initially bare W(100), after adsorbing 1.3 F per nm², 0.80 nm² cell by r²SCAN+rVV10 (remark: from a provisional projection; r2SCAN+rVV10's magnetism here may be an artefact) -> mean F-W ICOHP for added F bonded to 1 W -5.91 eV, mean F-W bond order (ICOBI) for added F bonded to 1 W 0.66